Simulation summary

Formula & Space group & Theory & Result & measured \\
\hline
HfZr$_3$Si$_5$Se & No. 63 & r2SCAN meta-GGA & density 6.36 g/cm³; E$_{coh}$ per atom 5.85 eV/atom; DOS(E$_F$) 0.279 per eV per atom & - \\
Co$_5$Ga$_4$Sb$_2$ & No. 12 & r2SCAN meta-GGA & density 8.20 g/cm³; decomposition energy ΔE$_d$ (compound minus competing phases) 90 meV atom⁻¹; E$_{coh}$ per atom 3.73 eV/atom; DOS(E$_F$) 0.43 per eV per atom & - \\
ScNbSi & No. 139 & r2SCAN meta-GGA & density 4.97 g/cm³; E$_{coh}$ per atom 5.71 eV/atom; DOS(E$_F$) 0.765 per eV per atom & - \\
silver & No. 8 & r2SCAN+rVV10 & density 10.32 g/cm³; decomposition energy ΔE$_d$ (compound minus competing phases) 37 meV atom⁻¹; E$_{coh}$ per atom 3.13 eV/atom; DOS(E$_F$) 0.28 per eV per atom & Ag (Fm-3m): density 10.5 g/cm³ (bulk); Ag (fcc, Fm-3m): cohesive energy 2.97 eV per atom \\
TiTc$_2$ & No. 65 & r2SCAN meta-GGA & density 9.24 g/cm³; E$_{coh}$ per atom 6.15 eV/atom; DOS(E$_F$) 0.461 per eV per atom & - \\
Mg$_3$Ga$_2$P$_4$ & No. 111 & r2SCAN meta-GGA & density 2.94 g/cm³; E$_{coh}$ per atom 3.18 eV/atom & - \\
La4Mn3O12 & Cmce & r2SCAN meta-GGA & density 6.65 g/cm³; decomposition energy ΔE$_d$ (compound minus competing phases) 76 meV atom⁻¹; E$_{coh}$ per atom 6.07 eV/atom & - \\
La$_8$Bi$_7$IO$_{32}$ & No. 1 & HSE06 hybrid DFT & density 7.51 g/cm³; decomposition energy ΔE$_d$ (compound minus competing phases) 65 meV atom⁻¹ & - \\
SrCaRu2Al2B & I4mm & r2SCAN meta-GGA & density 4.53 g/cm³; decomposition energy ΔE$_d$ (compound minus competing phases) 42 meV atom⁻¹; E$_{coh}$ per atom 4.73 eV/atom; DOS(E$_F$) 0.41 per eV per atom & - \\
LiAgCuMg$_4$In$_2$AlS$_{10}$ & No. 5 & r2SCAN meta-GGA & density 3.21 g/cm³; decomposition energy ΔE$_d$ (compound minus competing phases) 21 meV atom⁻¹; E$_{coh}$ per atom 3.84 eV/atom & - \\
tin(II) telluride & No. 216 & r2SCAN+rVV10 & density 4.53 g/cm³; E$_{coh}$ per atom 2.89 eV/atom; DOS(E$_F$) 0.112 per eV per atom & SnTe (Fm-3m): density 6.45 g/cm³ (298 K), cohesive energy 568 kJ/mol, or 2.94 eV per atom (heats of formation) \\
Cs$_4$MgAl$_3$Si$_4$ & No. 111 & r2SCAN meta-GGA & density 3.46 g/cm³; decomposition energy ΔE$_d$ (compound minus competing phases) 33 meV atom⁻¹; E$_{coh}$ per atom 2.92 eV/atom; DOS(E$_F$) 0.53 per eV per atom & - \\
GaAl$_5$O$_9$ & No. 158 & r2SCAN meta-GGA & density 4.44 g/cm³; decomposition energy ΔE$_d$ (compound minus competing phases) 9 meV atom⁻¹; E$_{coh}$ per atom 6.19 eV/atom & - \\
LaBi$_6$RuO$_8$(NO$_3$)$_8$ & No. 8 & r2SCAN+rVV10 & density 5.74 g/cm³; decomposition energy ΔE$_d$ (compound minus competing phases) 106 meV atom⁻¹; E$_{coh}$ per atom 4.09 eV/atom & - \\
Ba4Hf2C2O7 & P4/nmm & r2SCAN meta-GGA & density 6.49 g/cm³; decomposition energy ΔE$_d$ (compound minus competing phases) 54 meV atom⁻¹; E$_{coh}$ per atom 6.53 eV/atom & - \\
CaAgMo2O8 & C2 & r2SCAN+U & density 5.02 g/cm³; decomposition energy ΔE$_d$ (compound minus competing phases) 58 meV atom⁻¹ & - \\